{"formula": "monoclinic CuFeO6Y2", "sg": "P21/c, No. 14", "case": "(0 1 0) surface, terminated by 2 O, with Y beneath, from the bulk band edges", "xc": "hybrid DFT (HSE06)", "electron affinity χ [eV]": 4.8}
{"formula": "orthorhombic AlBa2BiS5", "sg": "Cmc21, No. 36", "case": "(1 0 0) surface, AlBa2BiS5-terminated, with AlBa2BiS5 beneath, from the bulk band edges", "xc": "hybrid DFT (HSE06)", "electron affinity χ [eV]": 2.5}